At the HSE06 level, the potassium interstitial in 2H-WSe₂ shows a nearest-neighbour K–Se distance, charge state +1 of 2.76 angstrom.